Calculated properties

amorphous mixed oxide of indium, gallium and zinc in the atomic proportions 1:2:1, O atom (bonded to 2 In and 1 Zn; 3.58 Å from the defect) at an O vacancy (charge +2; the missing O was bonded to 1 In, 1 Ga and 1 Zn; nearest metals Ga at 1.9 Å, Zn at 2.1 Å, In at 3.0 Å, In at 3.1 Å and In at 3.4 Å) by r2SCAN (remark: not checked against measurements; a learned potential made the glass; the structure isn't a minimum in HSE06; includes a lasting rearrangement of the glass; without the cell's charged background, about 0.2 eV higher per unit of positive charge; with the core hole its sign may differ) -> O 1s binding energy shift without final-state effects, relative to the O average in the defect-free film -0.06 eV, change in the atom's initial-state O 1s binding energy on introducing the defect 0.31 eV
zinc blende BP, Sn_P defect by HSE06 (remark: unreliable, as a larger cell changes the relaxation energy greatly; not checked against measurements) -> E_rel (e⁻ capture at q = 0) 0.18 eV
amorphous InGaZnO4 generated with a cooling rate of 3 K/ps, O atom (bonded to 2 In, 1 Ga and 1 Zn; 2.91 Å from the defect) at an O vacancy with one H 2.2 Å away (charge -1; as H on metal; the missing O was bonded to 2 Ga and 1 Zn; the metals nearest to the vacant site are Ga at 1.6 Å, Ga at 1.6 Å, Zn at 2.1 Å, Ga at 3.2 Å and Zn at 3.4 Å) by r2SCAN (remark: not checked against measurements; a learned potential made the glass; metals trap two of the electrons, and in HSE06 such forms are almost never as stable as charge +1; without the cell's charged background, about 0.2 eV higher per unit of positive charge; with the core hole its sign may differ) -> O 1s binding energy shift without final-state effects, relative to the O average in the defect-free film 0.32 eV, change in the atom's initial-state O 1s binding energy on introducing the defect -0.16 eV
Si vacancy (V_Si) near the interface of a coherent Si0.5Ge0.5 film on Si(001), 7.5 Å into the Si from interface 1, at a site bonded to 4 Si by HSE06 (remark: one site in one model; this method missed its lab check) -> ε(0/-1) − E_VBM, Si0.5Ge0.5 0.22 eV, (0/-1) charge transition level below the CBM of Si0.5Ge0.5 0.51 eV, ε(0/-1) − E_VBM, Si 0.74 eV, depth of the (0/-1) transition level below the Si conduction band edge 0.39 eV, ε(-1/-2) − E_VBM, Si0.5Ge0.5 0.36 eV, (-1/-2) charge transition level below the CBM of Si0.5Ge0.5 0.38 eV
HfO2 (polar orthorhombic Pca2₁) doped with La on 6.25% of the cation sublattice and charge-balanced by vacancies on 1.56% of O sites, (111) film at +1% biaxial strain, one quasi-random Hf30La2O63 cell, uniform polarization reversal with oxygen crossing the cation planes, through Pbcm by LDA (remark: the same calculation in r2SCAN+rVV10 missed its lab check; real films switch at far lower fields) -> intrinsic coercive field from max. dE/dP along the path, forward switching 20.4 MV/cm, backward-switching intrinsic Ec, from the steepest gradient of the energy–polarization path 18.8 MV/cm
N2OSi2, lattice N atom given an initial recoil energy, sinoite structure, axes c < b < a, bonded to 3 Si, 200-atom cell at 0 K, kicked along [-0.36 -1 0.1], 69° from pointing at a bonded neighbour, on a line that passes 0.2 Å from the O atom 4.1 Å ahead by r2SCAN molecular dynamics (remark: this method missed its lab check in oxides; from the kinematics of one head-on collision with a free atom) -> minimum incident H ion energy to transfer the threshold displacement energy (any surviving defect) 65.5 eV, minimum incident He ion energy to transfer the threshold displacement energy (any surviving defect) 23.7 eV, minimum incident B ion energy to transfer the threshold displacement energy (any surviving defect) 16.7 eV, minimum incident F ion energy to transfer the threshold displacement energy (any surviving defect) 16.8 eV, minimum incident Ar ion energy to transfer the threshold displacement energy (any surviving defect) 21.3 eV, minimum incident As ion energy to transfer the threshold displacement energy (any surviving defect) 30.9 eV
monolayer WS2 on a polar monolayer of CuBiP2S6, 2×2 on 1×1 cells, the polar layer strained to fit, the polar layer's dipole away from WS2, which lies on its side without the Cu by optB86b-vdW (remark: not checked against measurements; this method probably binds layers somewhat too strongly) -> interlayer cohesive energy 19.65 meV/Å²
bixbyite In2O3 (No. 206), Ca_In defect, C2-symmetric In site, charge +1, no free-carrier scattering, 1e20 defects/cm³ by r2SCAN + T-matrix and Boltzmann transport (remark: this method missed its lab check on dopants that give free carriers; the defect's scattering is probably a little low) -> average inverse phonon lifetime due to defects at 0.5 THz 0.10 ns⁻¹, average inverse phonon lifetime due to defects at 1 THz 1.6 ns⁻¹, average inverse phonon lifetime due to defects at 1.5 THz 9.4 ns⁻¹, average inverse phonon lifetime due to defects at 2 THz 34 ns⁻¹, average inverse phonon lifetime due to defects at 3 THz 59 ns⁻¹, average inverse phonon lifetime due to defects at 4 THz 71 ns⁻¹
reaction HI* → H* + I* on Rh(111) precovered with 1.9 acac per nm², 1.57 nm² cell, acac: acetylacetonate by harmonic transition-state theory on optB88-vdW//rev-vdW-DF2 (remark: the same calculation in rev-vdW-DF2 missed its lab check on clean surfaces' barriers; the saddle is mainly another motion than the bond's breaking) -> log10 k_fwd (s⁻¹) at 200 °C 12.4, log10 k_fwd (s⁻¹) at 300 °C 12.5, log10 k_fwd (s⁻¹) at 400 °C 12.5, common logarithm of the rate constant of the back reaction in s⁻¹ per site, at 300 °C and unit coverages -3.1
diamond(111) with 1 ML of H (one on each surface C atom), band of the C-H stretch of CH3 bonded to N (3 modes per cell) at the reacting site after the step C-H* + Hf(NMe2)4 → C-Hf(NMe2)3* + HNMe2, 0.9 nm² cell by rev-vdW-DF2 (remark: not checked against measurements; the product may have lower forms) -> surface-normal component of the infrared intensity per cell 0.3 km/mol
shorted capacitor of wurtzite Al0.67Sc0.33N (0001) on Ti-ended TiN(111) and under W(110), 8 cation planes thick, ordered alloy with zigzag chains of the rarer cation, rock-salt TiN and bcc W strained to fit the film, abrupt single-domain model, polarized toward the top interface by PBEsol on r2SCAN+rVV10 geometries (remark: the same calculation in HSE06 missed its lab check; the bottom electrode is strained by up to 5.6%) -> electron Schottky barrier height with polarization pointing away from the interface 0.52 eV, n-type Schottky barrier with polarisation pointing towards the interface 1.24 eV, hole barrier height for polarization directed away from the interface 2.36 eV, hole barrier Φh at the interface with positive bound polarization charge 1.64 eV
As in place of one Si atom 0.4 Å below the Si-terminated ZrSi2(021) surface, axes c < a < b by rev-vdW-DF2 (remark: this method missed its lab check on pure metals) -> substitution energy of As for Si (As referenced to gas-phase AsH3 minus 3/2 H2, Si to solid Si) -1.90 eV, energy change on moving the impurity to this site from an equivalent site 5.3 Å below the surface -0.93 eV